DFT results

SevenNet-l3i5 (machine-learned potential) gives Fe4IrPdGe2 (space group P-4m2, tetragonal) (remark: doubtful: it relaxed to a cell whose proportions differ from the given one's by over 8%) an E_form of -0.15 eV/atom.

r2SCAN gives MoRh2Al5 (space group Cm, monoclinic) an E_form of -0.53 eV/atom.

r2SCAN predicts that Zr3Ti3Sn2Si (space group P-62m) has an E_form of -0.69 eV/atom.

r2SCAN gives Ti3Co7 (space group C2/m, monoclinic) (remark: doubtful: it includes the strain energy of another functional's geometry) an E_form of -0.10 eV/atom.

r2SCAN gives CsRbMg2SbP (space group P-3m1) an E_form of -0.57 eV/atom.

r2SCAN gives AuAgC4P4 (space group P2/c, monoclinic) (remark: doubtful: it includes the strain energy of another functional's geometry) an E_form of 1.25 eV/atom.

PBEsol gives CuIn2BiSe2 (space group I-4m2, tetragonal) an E_form of -0.18 eV/atom.

r2SCAN predicts that Sc4Ru3Pd (space group I4/mmm) has an E_form of -0.72 eV/atom.

r2SCAN predicts that Sc2GaAlN4 (space group P4mm) has an E_form of -1.46 eV/atom.

LDA predicts that In4BiTe3 (space group I4/mmm) (remark: doubtful: it includes the strain energy of another functional's geometry) has an E_form of -0.24 eV/atom.

PET-OMAD-S (machine-learned potential) predicts that Ca4Pd2Au (space group R-3m) has an E_form of -0.58 eV/atom.

rMS-RPBEl predicts that Ba2Mg2Sb3 (space group C2/m) (remark: doubtful: it includes the strain energy of another functional's geometry) has an E_form of -0.86 eV/atom.